Calculated properties

crystal; space group; system; functional; remark; result
SiCl₂I₂ bound to the silicon-terminated (101̄1) face of hexagonal-phase MoSi₂; -; -; rev-vdW-DF2; this method missed its lab check; "adsorption energy E_ads (negative = bound) -0.65 eV; energy of formation from HCl(g), SiH₄(g), HI(g) and H₂(g) -3.51 eV"
In2O3 (Ia-3) with Tl on 6.25% of the In sites (1.9×10²¹ cm⁻³); -; periodic array of neutral dopants, site beside 6 O, at the undoped r2SCAN lattice, site symmetry 2, no spin-orbit coupling; LAK on r2SCAN geometries; "not checked against measurements; another form is close in energy, and other methods may prefer it"; "v_doped/v_undoped (conduction band velocity, supercell folding corrected, at the filling level for one electron per dopant) 0.96; retained spectral weight (unfolded conduction band, at the level for 1 electron/dopant) 85 %; fraction of conduction-band weight on thallium at the level one electron per dopant would fill to 16 %; pre-doping CB weight on the replaced atom at EF for 1 e⁻ per dopant 3.4 %"
added Ru atom in a-Si₄O₅N₂; -; q = 0 e, averaged over the simulation cells; HSE06 on r2SCAN geometries; "not checked against measurements; a learned potential made the glass"; effective migration barrier over 10 Å, measured from the lowest site 2.84 eV
CoSi; P2₁3; freestanding (100) thin film (t = 1.1 nm), thickness: 20 atomic layers, both terminations: Co/Si, cut 0.87 Å above the next Co/Si layer, top-face adsorbate: H (ordered, 5.2 atoms/nm²), T: 300 K, current: in-plane <100> axis of higher conductance, projection: atomic spheres; r2SCAN; "magnetic here, unlike the bulk, perhaps spuriously; functionals differ widely on its moments"; "proportion of the total ballistic conductance G_bal in atomic plane 6 from the top (a plane of silicon) 0.3 %; proportion of the total ballistic conductance G_bal in atomic plane 7 from the top (a plane of silicon) 0.5 %; proportion of the total ballistic conductance G_bal in atomic plane 8 from the top (a plane of cobalt) 7.8 %; proportion of the total ballistic conductance G_bal in atomic plane 9 from the top (a plane of cobalt) 9.4 %; proportion of the total ballistic conductance G_bal in atomic plane 10 from the top (a plane of silicon) 0.5 %; proportion of the total ballistic conductance G_bal in atomic plane 11 from the top (a plane of silicon) 0.5 %"
HCHO adsorbed on Si-terminated IrSi(011) (axes b < a < c); -; -; optB88-vdW//rev-vdW-DF2; the same calculation in rev-vdW-DF2 missed its lab check; "adsorption energy E_ads (negative = bound) -1.78 eV; E_form (ref. CH₄(g), H₂O(g), H₂(g)) 0.48 eV"
H-occupied O vacancy in amorphous Ga-Zn oxide with Ga:Zn = 5:1; -; two H–Ga bonds (1.66 Å, 1.78 Å), first O neighbour of H at 2.56 Å, defect in the 0 charge state; r2SCAN; a learned potential made the glass; net charge on H by Bader partitioning -0.47 e
gas-phase reaction Zn(dmap)2 → Zn(dmap) + dmap; -; dmap: 1-dimethylamino-2-propoxo; a collision-limit estimate on ωB97M(2)//PBE0-D3(BJ); not checked against measurements; "common logarithm of an upper bound on the high-pressure-limit rate constant in s⁻¹ at 200 °C -25.3; common logarithm of an upper bound on the high-pressure-limit rate constant in s⁻¹ at 300 °C -17.1; common logarithm of an upper bound on the high-pressure-limit rate constant in s⁻¹ at 400 °C -11.3"
solid C9H27ClGe4 (SMILES [CH3][Ge]([CH3])([CH3])[Ge]([Cl])([Ge]([CH3])([CH3])[CH3])[Ge]([CH3])([CH3])[CH3]); -; molecular crystal, space group Pa-3, 8 formula units per primitive cell, hypothetical packing copied from the Si analogue; rev-vdW-DF2; -; "average Ge–Cl bond length 2.276 angstrom; average Ge–C bond length 1.970 angstrom; mean Ge-Ge bond length 2.451 Å; shortest intermolecular hydrogen–hydrogen contact distance 2.33 angstrom; closest intermolecular Cl···H contact 2.98 angstrom; closest intermolecular C···H contact 2.94 angstrom"
gas-phase reaction Ru(Me-amd)2(CO)2 → Ru(Me-amd)2(CO) + CO; -; Me-amd: N,N'-dimethylacetamidinate; ωB97M-V//PBE0-D3(BJ); this method missed its lab check; ΔHr(T = 298 K) 163.2 kJ/mol
isolated Mg⁰–I⁰ atom pair; -; pair energy minus the sum of the isolated-atom energies, lowest state found; scalar-relativistic Hartree-Fock; not checked against measurements; "two-body interaction energy at 1.1 Å separation 76.83 eV; two-body interaction energy at 1.2 Å separation 53.31 eV; two-body interaction energy at 1.3 Å separation 37.67 eV; two-body interaction energy at 1.4 Å separation 26.69 eV; two-body interaction energy at 1.5 Å separation 18.66 eV; two-body interaction energy at 1.6 Å separation 12.68 eV"
beta-N₄Si₃; P6₃/m; Au at the Si position (Au_Si), defect charge -3, with off-site relaxation of Au, no phonon scattering by electrons or holes, mean over crystal directions; HSE06 (partly with r2SCAN force constants) + T-matrix and Boltzmann transport; "the same calculation in r2SCAN missed its lab check on dopants that give free carriers; the defect's scattering is probably a little low; this method makes the pure crystal's conductivity far too high"; "phonon thermal conductivity at 300 K and a defect density of 1 × 10¹⁷ cm⁻³ 201 W m⁻¹ K⁻¹; kL (300 K, defect conc. 1e18 cm⁻³) 184 W m⁻¹ K⁻¹; lattice heat conductivity for 1 × 10¹⁹ defects per cubic centimeter at 300 K 127 W m⁻¹ K⁻¹; lattice thermal conductivity κL (300 K, 1e20 defects/cm³) 43.5 W m⁻¹ K⁻¹"
Si(001)-2x1:H; -; "reaction BCl3(g) + H* → BCl2* + HCl(g) (exchange with a surface group; the two bonds swap partners) at a surface Ge atom next to Ge, 2.36 nm² supercell"; transition-state theory on ωB97M-V//r2SCAN+rVV10; not checked against measurements; "log10(rate/s⁻¹) per free site from the gas at 1 Torr, 400 °C -8.0; log10(rate/s⁻¹) per free site from the gas at 1 Torr, 600 °C -5.5; log10(rate/s⁻¹) per free site from the gas at 1 Torr, 800 °C -4.0; log10(rate/s⁻¹) per free site from the gas at 1 Torr, 1000 °C -2.9; log10 k (s⁻¹) for barrier crossing from the adsorbed state, 400 °C 0.4; log10 k (s⁻¹) for barrier crossing from the adsorbed state, 600 °C 3.1"